First-principles data

Crystal  Symmetry  Case  Method  Result
Mg2ZnAsClI2  Pm  -  DFT-LDA  formation energy -1.04 eV/atom
Al₂AsSb  P3m1, trigonal  at p = 2 GPa  HSE  theoretical band gap 1.07 eV